Calculated properties

formula & symmetry & system & method & lowest empty surface level below the bottom of the conduction band [eV] & tensile surface stress τ averaged over in-plane directions [N/m] \\
\hline
InSbS & Cm, #8 & (010)-oriented surface, InSbS-terminated, with InSbS beneath & r2SCAN+rVV10 & 0.23 & 0.5 \\